Formula  Symmetry  Case  Theory  Remark  Result
substrate-free 1L 2H-MoSe2 with one Cu adatom  -  -  hybrid DFT (HSE06)  not checked against measurements  E_f(q = 0), μ_Cu = μ(fcc Cu) 2.22 eV
L12 NbRu3  Pm-3m  -  LAK  not checked against measurements  Sharvin conductance per unit area through the (001) plane 1.51 ×10¹⁵ S/m²; Sharvin conductance per unit area through the (110) plane 1.50 ×10¹⁵ S/m²; Sharvin conductance per unit area through the (111) plane 1.53 ×10¹⁵ S/m²; ballistic conductance per area, mean over all planes 1.52 ×10¹⁵ S/m²
lone Mo adatom on an Bi-doped Mo(110) surface (1/4 of top-layer sites substituted)  -  -  DFT-PBEsol  not checked against measurements; the adatom is metastable, as it's lower once it enters or rearranges the surface; it may sink or react before it hops; the adatom is partly embedded, or the surface buckles under it; the added element's arrangement is assumed  activation energy for adatom hopping along the easiest direction 1.353 eV; surface migration energy by the hopping mechanism, second easiest direction 1.353 eV; activation energy for adatom exchange with a surface atom 0.354 eV
cyclic CCHCHCHCHCH adsorbed on the Ir(111) surface  -  -  rev-vdW-DF2  -  net adsorbate charge (Bader partitioning of the electron density) -0.21 e; Δφ on adsorption at 1.03 nm² per adsorbate -1.15 eV; harmonic ν_max of the adsorbate 3057 cm⁻¹
pristine TiN(100)  -  MoCl5 adsorbed on a full inhibitor layer of bis(dimethylamino)dimethylsilane (bound by SiMe2(NMe2)2 → SiC4H12N* + C2H6N*; 1.1 per nm²), less one molecule per cell,, 1.78 nm² supercell  optB88-vdW//r2SCAN+rVV10  not checked against measurements  E_ads of the molecule (negative = bound) -6.16 eV
ScSi  Cmcm  Sc on Si's site  PBEsol + dilute-defect thermodynamics  not checked against measurements  effective defect formation energy in the stoichiometric compound at low temperature 4.19 eV
EtSH adsorbed on W(110), with half a layer of O in threefold hollows (2×1)  -  adsorbed as the whole molecule, 0.88 per square nanometre  r2SCAN+rVV10  at best metastable, as a reacted form is lower in r2SCAN+rVV10  Bader net charge on the adsorbed molecule or its fragments 0.02 e; work function change upon adsorption -1.13 eV
gaseous Ga(MeCp)Me  -  name: methyl(methylcyclopentadienyl)gallium  binary-encounter-Bethe (BEB) theory on Hartree-Fock orbitals with an ωB97M-V threshold  not checked against measurements  total electron ionization (EI) cross-section maximum 19.9 Å²; peak position of the electron-impact ionization cross section 72 eV
ZnO  -  interstitial Cl atom (Cl_i)  DFT (r2SCAN)  -  closest chlorine–oxygen distance, charge state +1 1.69 Å; closest chlorine–oxygen distance, charge state 0 2.20 Å; closest chlorine–zinc distance, charge state -1 2.17 Å
TiBaO3  P4mm  tetragonal perovskite structure, in tension along [110], other stresses relaxed  DFT-PBEsol  in r2SCAN the structure is unstable, or nearly so, even before it's strained  tensile stress (true) at 15% extension 31.1 GPa; tensile stress (true) at 17.5% extension 34.6 GPa; tensile stress (true) at 20% extension 37.7 GPa; tensile stress (true) at 22.5% extension 40.3 GPa; tensile stress (true) at 25% extension 42.7 GPa; tensile stress (true) at 27.5% extension 44.6 GPa
gaseous AlH(CH3)2  -  10 Pa in N2 carrier gas at 100 Pa  unimolecular rate theory on ωB97M(2)//PBE0-D3(BJ)  the same calculation in ωB97M-V missed its lab check on main-group rates; faster routes may be missing  log10 of the total unimolecular decomposition rate constant in s⁻¹ at 100 °C, one-step channels -32.1; log10 of the total unimolecular decomposition rate constant in s⁻¹ at 200 °C, one-step channels -21.1; log10 of the total unimolecular decomposition rate constant in s⁻¹ at 300 °C, one-step channels -13.9; log10 of the total unimolecular decomposition rate constant in s⁻¹ at 400 °C, one-step channels -9.3; temperature needed for one-step unimolecular decomposition at a total rate of 0.01 s⁻¹ 650 °C
gaseous Hf(SH)  -  name: (sulfanyl)hafnium  ωB97M-V//ωB97X-D3(BJ)  not checked against measurements  vertical detachment energy of the rearranged anion 1.94 eV